Computed values

* Br2 Ca1 Cl1 Na1 [Cmcm]: r2SCAN+rVV10 formation energy per atom -2.23 eV per atom